First-principles data

compound & symmetry & system & theory & remark & result \\
\hline
amorphous MoN & - & - & r²SCAN & not checked against measurements; a learned potential made the glass & density 7.95 g/cm³; rough bulk modulus 240 GPa \\
polar orthorhombic (Pca21) HfO2 with Nd on 6.25% of the cation sites and compensating vacancies on 1.56% of the O sites & - & (001) film at +2% biaxial strain, one quasi-random Hf30Nd2O63 cell & r2SCAN+rVV10 & - & mass density ρ 9.964 g/cc; effective frequency of the polar phonons 277 cm^-1 \\
Hf$_{0.5}$Zr$_{0.5}$O$_2$ (Pca2₁) doped with Ti at 6.25% of the cation sublattice & - & (001)-oriented film at +3% biaxial strain, single Hf$_{15}$Zr$_{15}$Ti$_2$O$_{64}$ special quasirandom structure & r2SCAN+rVV10 & - & mass density ρ 7.712 g/cc; effective frequency of the polar phonons 264 cm^-1 \\
titanium trialuminide (Al$_3$Ti) & I4/mmm & oxygen atoms inserted at random interstitial positions, D0₂₂ structure, 12.0 defects per 100 lattice sites & GGA-PBEsol & - & ρ$_{calc}$ 3.43 g/cc; relative volume difference from the pristine crystal with the same number of sites (uncertain by 0.5 percentage points or more) 6.1 % \\
Ta/N co-substituted polar orthorhombic Hf$_{0.5}$Zr$_{0.5}$O$_2$, Ta at 3.12% of the cation sublattice and N at 1.56% of the anion sublattice & - & fully relaxed Zr$_{16}$Hf$_{15}$TaO$_{63}$N supercell, one special quasi-random structure & r2SCAN+rVV10 & - & mass density ρ 8.283 g/cc; effective frequency of the polar phonons 310 cm^-1 \\
titanium disilicide (TiSi$_2$) & Fddd & hydrogen atoms inserted at random interstitial positions, concentration of 2.9 per 100 host sites & GGA-PBEsol & - & ρ$_{calc}$ 4.16 g/cc; relative volume difference from the pristine crystal with the same number of sites (uncertain by 0.5 percentage points or more) 0.6 % \\
strontium-doped Hf$_{0.5}$Zr$_{0.5}$O$_2$ in the polar Pca2_1 phase, Sr on 3.12% of cation sites with compensating V_O on 1.56% of O sites & - & (111)-oriented film at -2% biaxial strain, single Zr$_{16}$Hf$_{15}$SrO$_{63}$ special quasirandom structure & r2SCAN+rVV10 & - & mass density ρ 8.230 g/cc; effective frequency of the polar phonons 315 cm^-1 \\
wurtzite AlN with Sr on 8.33% of the cation sites and Sn on 8.33% of the cation sites & - & stress-free, one quasi-random Al40Sr4Sn4N48 cell & r2SCAN+rVV10 & - & mass density ρ 3.907 g/cc; effective IR-active phonon frequency for E ⊥ c 597 cm^-1; effective polar phonon frequency along c 521 cm^-1 \\
wurtzite AlN with Mg on 16.7% of the cation sites and Zr on 16.7% of the cation sites & - & (0001) film at -1% biaxial strain, one quasi-random Al32Mg8Zr8N48 cell & r2SCAN+rVV10 & - & mass density ρ 3.746 g/cc; effective IR-active phonon frequency for E ⊥ c 607 cm^-1; effective polar phonon frequency along c 505 cm^-1 \\
gallium-doped wurtzite Al$_{0.67}$Sc$_{0.33}$N (8.33% of cation sites) & - & (0001)-oriented film at -2% biaxial strain, single Al$_{28}$Sc$_{16}$Ga$_4$N$_{48}$ special quasirandom structure & r2SCAN+rVV10 & - & mass density ρ 3.682 g/cc; effective IR-active phonon frequency for E ⊥ c 621 cm^-1; effective polar phonon frequency along c 531 cm^-1 \\
solid C14H36N8Si (SMILES CN(C)C(=N[Si](N=C(N(C)C)N(C)C)(N(C)C)N(C)C)N(C)C) & - & molecular solid, P21/c, 4 f.u. per primitive cell, assumed isostructural with the germanium analogue & rev-vdW-DF2 & - & D$_{calc}$ 1.170 g/cc; unit cell dimension along the unique axis 15.659 Å \\
P21/c Hf$_{0.5}$Zr$_{0.5}$O$_2$ with 6.25% of the cations replaced by Eu, charge-balanced by O vacancies at 1.56% site concentration & - & fully relaxed Hf$_{15}$Zr$_{15}$Eu$_2$O$_{63}$ supercell, one special quasi-random structure & r2SCAN+rVV10 & - & mass density ρ 7.912 g/cc; effective frequency of the polar phonons 342 cm^-1 \\
Mg/Hf co-substituted wurtzite GaN with cation-site fractions of 8.33% Mg and 8.33% Hf & - & (0001)-oriented film at -2% biaxial strain, single Ga$_{40}$Mg$_4$Hf$_4$N$_{48}$ special quasirandom structure & r2SCAN+rVV10 & - & mass density ρ 6.485 g/cc; effective IR-active phonon frequency for E ⊥ c 569 cm^-1; effective polar phonon frequency along c 516 cm^-1 \\
boron-doped wurtzite Al$_{0.67}$Sc$_{0.33}$N (8.33% of cation sites) & - & (0001)-oriented film at -1% biaxial strain, single Al$_{28}$Sc$_{16}$B$_4$N$_{48}$ special quasirandom structure & r2SCAN+rVV10 & - & mass density ρ 3.404 g/cc; effective IR-active phonon frequency for E ⊥ c 612 cm^-1; effective polar phonon frequency along c 437 cm^-1 \\
P42/nmc Hf$_{0.5}$Zr$_{0.5}$O$_2$ containing 6.25 cation% Y, compensating O vacancies on 1.56% and further uncompensated O vacancies on 3.12% of the O sites & - & fully relaxed Hf$_{15}$Zr$_{15}$Y$_2$O$_{61}$ supercell, one special quasi-random structure & r2SCAN+rVV10 & - & mass density ρ 8.103 g/cc; effective frequency of the polar phonons 221 cm^-1 \\
polar orthorhombic (Pca21) ZrO2 with Ba on 6.25% of the cation sites and compensating vacancies on 3.12% of the O sites & - & (001) film at 0% biaxial strain, one quasi-random Zr30Ba2O62 cell & r2SCAN+rVV10 & - & mass density ρ 6.012 g/cc; effective frequency of the polar phonons 291 cm^-1 \\
amorphous TaC (a-TaC) & - & non-spin-polarized DFT & r²SCAN & not checked against measurements; a learned potential made the glass & material density 13.17 g/cc; density of states at the Fermi level 0.29 states/(eV atom) \\
ditantalum nitride (Ta$_2$N) & P$\bar{3}$m1 & random substitution of nitrogen by hydrogen, concentration 18% on the nitrogen sublattice, 6.1 per 100 sites overall & GGA-PBEsol & - & ρ$_{calc}$ 15.8 g/cc; relative volume difference from the pristine crystal with the same number of sites (uncertain by 0.5 percentage points or more) -0.9 % \\
Mo$_3$Al & Pm$\bar{3}$n & random substitution of molybdenum by aluminum, concentration 8% on the molybdenum sublattice, 6.2 per 100 sites overall & GGA-PBEsol & - & ρ$_{calc}$ 8.33 g/cc; relative volume difference from the pristine crystal with the same number of sites (uncertain by 0.5 percentage points or more) 0.4 % \\
Si-doped t-HfO$_2$ (P42/nmc) at 6.25% of cation sites, with dopants filling successive neighbouring cation planes perpendicular to the polar-phase b axis & - & fully relaxed Hf$_{30}$Si$_2$O$_{64}$ supercell & r2SCAN+rVV10 & - & mass density ρ 10.254 g/cc; effective frequency of the polar phonons 184 cm^-1 \\
monoclinic (P21/c) ZrO2 with Ge on 6.25% of the cation sites & - & clamped to the polar phase's (111) plane at -2% biaxial strain, in its own lowest orientation, one quasi-random Zr30Ge2O64 cell & r2SCAN+rVV10 & the monoclinic phase is strongly distorted & mass density ρ 5.857 g/cc; effective frequency of the polar phonons 321 cm^-1 \\
tetragonal HfO$_2$:Te (P42/nmc, Te at 3.12% of cations) & - & fully relaxed Hf$_{31}$TeO$_{64}$ supercell, one special quasi-random structure & r2SCAN+rVV10 & the tetragonal cell is distorted, and is tetragonal only on average; the atoms moved further after the cell was relaxed, which leaves some stress & mass density ρ 10.418 g/cc \\
Ru$_{65}$B$_{35}$ in amorphous form & - & generated by melt quenching & GGA-PBEsol & a learned potential made the glass & dens. 10.4 g/cc \\
solid Ti2(C6H18N4Si)2(NMe2)4 (C6H18N4Si has SMILES CN(C)[Si]([N-2])(N(C)C)N(C)C) & - & 1 formula unit per primitive cell of the P$\bar{1}$ molecular crystal & rev-vdW-DF2 & - & D$_{calc}$ 1.253 g/cc; frequency of the lowest optical mode at the Γ point 36 cm^-1 \\
wurtzite AlN with Be on 4.17% of the cation sites and Si on 4.17% of the cation sites & - & stress-free, one quasi-random Al44Be2Si2N48 cell & r2SCAN+rVV10 & - & mass density ρ 3.276 g/cc; effective IR-active phonon frequency for E ⊥ c 674 cm^-1; effective polar phonon frequency along c 620 cm^-1 \\
amorphous Ru72B28 & - & - & r²SCAN & not checked against measurements; a learned potential made the glass & density 10.73 g/cm³; rough bulk modulus 310 GPa \\
molybdenum disilicide (MoSi$_2$) & I4/mmm & random substitution of molybdenum by silicon, concentration 10% on the molybdenum sublattice, 3.2 per 100 sites overall & GGA-PBEsol & - & ρ$_{calc}$ 6.02 g/cc; relative volume difference from the pristine crystal with the same number of sites (uncertain by 0.5 percentage points or more) 1.0 % \\
solid Co(C8H12)(C9H7) (C8H12 has SMILES CC1=C(C)C(C)=C1C, C9H7 has SMILES c1cc[c-]2cccc2c1) & - & molecular crystal, space group P21, 2 formula units per primitive cell & rev-vdW-DF2 & - & D$_{calc}$ 1.405 g/cc; unit cell dimension along the unique axis 7.822 Å; frequency of the lowest optical mode at the Γ point 36 cm^-1 \\
HfO$_2$ in the tetragonal P42/nmc structure with Cd replacing 6.25% of the cations, charge-balanced by vacancies on 3.12% of the O sites & - & fully relaxed Hf$_{30}$Cd$_2$O$_{62}$ supercell, one special quasi-random structure & r2SCAN+rVV10 & the tetragonal cell is distorted, and is tetragonal only on average & mass density ρ 10.275 g/cc; effective frequency of the polar phonons 263 cm^-1 \\
wurtzite Al$_{0.67}$Sc$_{0.33}$N with titanium substituted on 6.25% of cation sites and a compensating cation-vacancy concentration of 2.08% of cation sites & - & fully relaxed Al$_{28}$Sc$_{16}$Ti$_3$N$_{48}$ supercell, one special quasi-random structure & r2SCAN+rVV10 & - & mass density ρ 3.445 g/cc; effective IR-active phonon frequency for E ⊥ c 606 cm^-1; effective polar phonon frequency along c 412 cm^-1 \\
HfAl & Cmcm & Al lattice sites left vacant at random, concentration 12% on the aluminum sublattice, 6.2 per 100 sites overall & GGA-PBEsol & - & ρ$_{calc}$ 9.26 g/cc; relative volume difference from the pristine crystal with the same number of sites (uncertain by 0.5 percentage points or more) -1.9 % \\
polar orthorhombic (Pca21) ZrO2 with Al on 6.25% of the cation sites, Y on 6.25% of the cation sites and compensating vacancies on 3.12% of the O sites & - & stress-free, one quasi-random Zr28Al2Y2O62 cell & r2SCAN+rVV10 & a more distorted form of the stress-free polar phase is lower & mass density ρ 5.760 g/cc; effective frequency of the polar phonons 294 cm^-1 \\